Relaxed structures from a DFT study of the aqueous cleavage of the Sn-O bond of Sn(OH)3-OGa(OH)2(H2O) (a cluster model of an oxide of In, Ga, Zn or Sn, such as IGZO or ITO) by F⁻; 3 further explicit waters

They can include metastable forms and fragments. Learned potentials proposed many of the starting structures.

An intermediate (1 F, 1 Ga, 13 H, 10 O and 1 Sn atoms, charge -1, singlet), relaxed in B3LYP-D4 in a continuum of water:
26
pbc="F F F"
O -2.61 0.047 1.107
Ga -1.282 1.357 1.381
O -1.71 2.695 2.578
O 0.252 0.464 2.051
O -0.885 1.893 -0.337
Sn -0.054 0.684 -1.682
O 0.867 -0.847 -2.668
O 0.952 2.083 -2.762
O -1.045 -1.067 -0.681
F -1.675 0.647 -2.899
O 1.645 0.511 -0.197
O 0.47 -2.13 1.302
O 2.42 -2.056 -0.755
H -2.783 -0.489 1.895
H -2.507 3.174 2.307
H 0.6 0.839 2.873
H -1.771 -0.747 -0.055
H 1.453 -0.491 -3.354
H 0.703 2.974 -2.473
H -0.443 -1.578 -0.076
H 2.11 -0.359 -0.295
H 1.264 0.523 0.732
H -0.012 -2.754 1.864
H 0.398 -1.241 1.742
H 1.78 -2.33 -0.067
H 1.862 -1.802 -1.531
